2H-PbI2 in P-3m1 was studied in full matrix elements in PBEsol, on HSE06's bands, where its hole mobility from full matrix elements equals 23 cm²/(V s).